We ran r2SCAN+rVV10 on Ga substituting for Al at the 180° domain wall on (10-10) in wurtzite AlN (zigzag inversion domain wall IDB*, defect charge 0, one defect in every 93 Å² of wall plane) and found that its shortest bond of Ga (at its best place at the wall) is 1.93 Å, its Bader charge of Ga (at its best place at the wall) is 1.66 e, its shortest bond of Ga (in its preferred domain) is 1.94 Å and its Bader charge of Ga (in its preferred domain) is 1.66 e.